PET-OMAD-S (machine-learned potential) gives Ca4ZnCu5Ga2 (Amm2) a bulk elastic modulus of 63 GPa.

MACE-MPA-0 (machine-learned potential) predicts that BaSrIn2P2 (P-3m1) has a bulk elastic modulus of 38 GPa.

r²SCAN predicts that GdPdGe (P-62m) has a bulk elastic modulus of 108 GPa.

MACE-MPA-0 (machine-learned potential) gives VCoSi (P-62m) a bulk elastic modulus of 198 GPa.

SevenNet-0 (machine-learned potential) gives Tl2Cu2SnSe4 (C2/m) a bulk elastic modulus of 23 GPa.

r²SCAN gives BaCuZnGe2 (I-4m2) a bulk elastic modulus of 66 GPa.

PET-OMAD-S (machine-learned potential) predicts that Zn2Sb2O7 (C2/m) has a bulk elastic modulus of 73 GPa.

PET-OMat-S (machine-learned potential) predicts that HfCuSn (P63/mmc) has a bulk elastic modulus of 110 GPa.

MACE-MPA-0 (machine-learned potential) predicts that Al2CuAgO4 (P-6m2) has a bulk elastic modulus of 164 GPa.

HSEsol gives Sc4RuIr (I422) (external pressure of 4 GPa) a bulk elastic modulus of 128 GPa.

r2SCAN+D3(BJ) predicts that LaH2Cl (R-3m) has a bulk elastic modulus of 36 GPa.

r2SCAN+D3(BJ) gives XeN2O4F2 (P-1) a bulk elastic modulus of 11 GPa.

GGA-PBEsol gives NaMgYI6 (P312) a bulk elastic modulus of 15 GPa.

r²SCAN gives MgLi2SiTe4 (I-42m) a bulk elastic modulus of 29 GPa.

GGA-PBEsol gives Mg6SnSSe6 (R3m) a bulk elastic modulus of 65 GPa.

r²SCAN gives ordered Ba0.75Ca0.25Te (P4/mmm) a bulk elastic modulus of 32 GPa.